First-principles data

Task: estimate the rev-vdW-DF2 result for the reaction Hf(N(CH3)2)CpN* → HfCpN* + N(CH3)2* on Hf/N-terminated HfN(100).
Answer: d_TS(Hf-N), breaking bond 3.47 Å, imaginary frequency of the transition state (magnitude, rigid slab) 154 cm-1, transition-state net Bader charge of the adsorbate -1.19 e and zero-point vibrational energy correction to the forward reaction barrier -0.04 eV